Simulation summary

Q: What does r2SCAN meta-GGA give for a Ga atom (bonded to 5 O; 3.94 Å from the defect) at an O vacancy holding one H (charge +1; as H on metal; the missing O was bonded to 1 Ga and 2 Zn; nearest metals Ga at 1.7 Å, Zn at 2.2 Å, Zn at 2.3 Å, Ga at 3.2 Å and Ga at 3.4 Å) in InGaZnO4 (amorphous) (remark: such values missed their lab check; a learned potential made the glass)?
A: The ⁷¹Ga C_Q is 25.7 MHz and the quadrupolar asymmetry is 0.53.